{"compound": "B1 Co1", "space_group": "Pnma, No. 62", "method": "r2SCAN+D4", "magnetic moment [μB per atom]": 0.0}
{"compound": "Ni3(BO3)2", "space_group": "Pnnm", "method": "DFT-LDA", "remark": "in its own antiferromagnetic order", "magnetic moment [μB per atom]": 0.0}